First-principles data

We ran HSE06 hybrid DFT on WRu<sub>4</sub>NiAl<sub>2</sub> in #166 and found that its density of states within about 0.2 eV of the Fermi energy is 0.446 states/eV per atom.
We ran DFT (PBEsol) on YAg<sub>3</sub>Sb<sub>2</sub> in #164 and found that its density of states within about 0.2 eV of the Fermi energy is 0.119 states/eV per atom.
When Ag<sub>8</sub>Cd in #139 is calculated with r²SCAN+rVV10, the density of states within about 0.2 eV of the Fermi energy is 0.280 states/eV per atom.
We ran TM on Cs2NaNbOF5 in I4mm (-1% uniaxial strain along [110]) and found that its density of states within about 0.2 eV of the Fermi energy is 0.544 states/eV per atom.